When the band of the scissor of NH2 bonded to Si (the lower in wavenumber of 2 such; one mode per cell) at the reacting site after the step N-H* + N-Hf(NH2)3* → (N)2Hf(NH2)2* + NH3 (earlier: HfCl4 binds at N-H and loses Cl as HCl, then NH3 replaces the grafted group's Cl with NH2, releasing HCl (three times)) on β-Si3N4(0001) with 6.0 NH2 and 6.0 NH per nm² (1.5 nm² cell) is calculated with r²SCAN+rVV10 (remark: not checked against measurements; the product may have lower forms), the out-of-plane IR intensity per cell is 19 km/mol.
When the band of the O-H stretch of OH bonded to Si (one mode per cell) at the reacting site after the step (O)2Hf(NEtMe)2* + H2O → (O)2Hf(NEtMe)(OH)* + HNEtMe (earlier: Hf(NEtMe)4 binds at O-H and loses NEtMe as HNEtMe, then the grafted group loses NEtMe as HNEtMe to another O-H) on amorphous SiO2 with 4.1 OH per nm² (1.5 nm² cell) is calculated with GGA-PBEsol (remark: not checked against measurements; one small patch, and a learned potential made the glass; the product may have lower forms), the out-of-plane IR intensity per cell is 25 km/mol.
When the band of the Si-Si stretch of SiH bonded to two Cl and Si (mixed with the motion of the slab's own bonds; symmetric Si-Cl stretch of Cl bonded to Si; one mode per cell) at the reacting site after the step SiHCl3(g) → SiHCl2* + Cl* (at two neighbouring top atoms (bare Si and bare Si)) on otherwise hydrogen-terminated Si(111) surface (in-plane cell area of 1.2 nm²) is calculated with GGA-PBEsol (remark: not checked against measurements; the product may have lower forms; less sure, as it couples to atoms that were held), the out-of-plane IR intensity per cell is 1.6 km/mol.
We ran GGA-PBEsol on the band of the symmetric Mo-C stretch of C bonded to three Mo, O and Ru (mixed with the antisymmetric Ru-C stretch of C bonded to three Mo, O and Ru; the lower in wavenumber of 2 such; one mode per cell) at the reacting site after the step Ru(dmbd)(CO)3 → Ru(dmbd)(CO)2* + CO* (dmbd = 2,3-dimethylbutadiene) on clean Mo(110) surface (in-plane cell area of 1.1 nm²) (remark: not checked against measurements; the product may have lower forms) and found that its out-of-plane IR intensity per cell is 0.9 km/mol.